Simulation summary

1. amorphous SiO2 with 4.1 OH/nm², full inhibitor layer of (tert-butyl)(dimethylamino)dimethylsilane (bound by SiMe2(tBu)(NMe2) + H* → SiC6H15* + C2H7N), 1.45 nm² cell, 2.1 molecules per nm²: r2SCAN+rVV10 (remark: one patch of a glass that a learned potential made; the slab has a lower form) highest occupied level of the slab (relative to vacuum) -6.37 eV, lowest unoccupied level of the slab (relative to vacuum) -1.49 eV